[r2SCAN with HSE06 band edges] zinc-blende ZnS [F-43m], interstitial Cr (remark: a lower state may be missing; such peaks were too low in GaN): emission peak energy for radiative electron capture in charge state +2 = 1.57 eV
[r2SCAN+rVV10] amorphous InGaZnO4 slab bearing 6.9 OH per square nanometer of surface, band of the O-H stretch of weakly hydrogen-bonded OH bonded to Ga and W (one mode per cell) at the reacting site after the step O-H* + WF6 → O-WF5* + HF, 1.2 nm² supercell (remark: such values missed their lab check in r2SCAN+rVV10; one small patch, and a learned potential made the glass; the product may have lower forms): ω_harm = 3647 cm⁻¹, harmonic frequency ω of the deuterated analog (D for H) = 2656 cm⁻¹